First-principles data

crystal  system  theory  remark  E(strained) − E(stress-free) [meV per formula unit]  average in-plane stress σ$_{avg}$ (> 0 for tension) [GPa]
rutile-phase TiO$_{2}$  (111) film at -1% biaxial strain, space group C2/m  r²SCAN+rVV10  not checked against measurements  8.7  -4.6